First-principles data

Within r²SCAN molecular dynamics, a recoil event initiated on the indium sublattice of ordered In0.5Ga0.5As (CuAu-ordered zinc blende, PKA bonded to 4 As, 144-atom supercell, 0 K, recoil along [1 0.68 -0.52], 62° from the nearest bond direction, impact parameter 1.3 Å to the As atom 4.7 Å ahead, single trajectory at E_PKA = 10.9 eV) is found to have an E_kin of the PKA at 7.84 fs of 10.52 eV, an E_kin of the PKA at 10.51 fs of 10.30 eV, an E_kin of the PKA at 15.95 fs of 9.77 eV, an E_kin of the PKA at 24.42 fs of 8.88 eV, an E_kin of the PKA at 33.28 fs of 8.13 eV and an E_kin of the PKA at 49.07 fs of 6.65 eV.

Within r²SCAN molecular dynamics, a recoil event initiated on the fluorine sublattice of Al1 F3 (α-AlF3, 2 Al neighbours, 176-atom supercell at 0 K, PKA direction ≈3° from [0001], 54° from the closest bond direction, impact parameter 0.8 Å with the F atom 4.1 Å ahead, single trajectory at E_PKA = 15.7 eV) is found to have an E_kin of the PKA at 2.67 fs of 15.03 eV, an E_kin of the PKA at 4.46 fs of 13.93 eV, an E_kin of the PKA at 6.27 fs of 12.50 eV, an E_kin of the PKA at 9.11 fs of 10.18 eV, an E_kin of the PKA at 13.31 fs of 7.28 eV and an E_kin of the PKA at 21.01 fs of 4.12 eV.

Within r²SCAN molecular dynamics, a recoil event initiated on the hafnium sublattice of Hf1 O2 (m-phase baddeleyite, axes a < b < c, monoclinic angle 99°, bound to 7 O, 192-atom cell, 0 K, struck atom sent about 3° off [-100], 46° away from pointing at a bonded neighbour, impact parameter 0.9 Å relative to the O atom 3.4 Å in front, one simulation at a recoil energy of 46.9 eV) is found to have an E_kin of the PKA at 9.21 fs of 42.40 eV, an E_kin of the PKA at 12.42 fs of 39.50 eV, an E_kin of the PKA at 19.13 fs of 34.76 eV, an E_kin of the PKA at 28.17 fs of 29.46 eV, an E_kin of the PKA at 40.76 fs of 19.68 eV and an E_kin of the PKA at 61.93 fs of 8.97 eV.

Within r²SCAN molecular dynamics, a recoil event initiated on the sulfur sublattice of Mo1 S2 (2H, PKA with 3 Mo neighbours, 150 atoms, T = 0 K, r2SCAN+rVV10 lattice, ≈3° from the reverse of one bond vector, 98° from the closest bond vector, θ_c = 133°, passing 0.2 Å from the S atom 4.8 Å ahead, one run with E_PKA = 9.09 eV) is found to have an E_kin of the PKA at 445.94 fs of 0.01 eV.

A recoiling Sb atom in Sb2Te3 (tetradymite structure, bonded to 6 Te, 140-atom cell at 0 K, at r2SCAN+rVV10's lattice, kicked along [-0.07 1 -0.93 -0.04], 44° from pointing at a bonded neighbour, on a line that passes 2.0 Å from the Sb atom 3.8 Å ahead, one trajectory after a recoil of 9.95 eV) was studied in r²SCAN molecular dynamics, where its E_kin of the PKA at 863.26 fs equals 0.02 eV.

Within r²SCAN molecular dynamics, a recoil event initiated on the oxygen sublattice of Ga1 In1 O4 Zn1 (Ga/Zn-ordered layered cell with b shortest and c longest, coordinated by 2 Ga and 2 Zn, 182-atom cell, 0 K, kick direction [0.39 -1 -0.17], 62° off the closest bond direction, missing the O atom 4.2 Å downrange by 0.5 Å, one MD trajectory at 14.3 eV recoil energy) (remark: may be off, as a trajectory didn't conserve energy well) is found to have an E_kin of the PKA at 312.65 fs of 0.04 eV.

A recoil event initiated on the antimony sublattice of Ga1 Sb1 (F-43m, no. 216) (PKA coordinated by 4 Ga, 144-atom supercell, 0 K, recoil about 3° off [110] and 33° from the direction to a bonded neighbor, impact parameter 0.2 Å with the Sb atom 4.3 Å ahead, single trajectory, PKA energy 15.7 eV) was studied in r²SCAN molecular dynamics, where its E_kin of the PKA at 7.47 fs equals 15.01 eV, its E_kin of the PKA at 12.12 fs equals 13.84 eV, its E_kin of the PKA at 17 fs equals 12.09 eV, its E_kin of the PKA at 25.07 fs equals 9.15 eV, its E_kin of the PKA at 34.29 fs equals 7.51 eV and its E_kin of the PKA at 50.88 fs equals 5.52 eV.